{"formula": "GeSi5(001)", "sg": "P2/c, #13", "case": "12.3-Å-thick slab passivated with hydrogen", "xc": "DFT-PBEsol", "remark": "doubtful: the cells may differ in a second way, such as a distortion that only some of them made, so their differences needn't come from the stated change", "ionization energy [eV]": 4.98}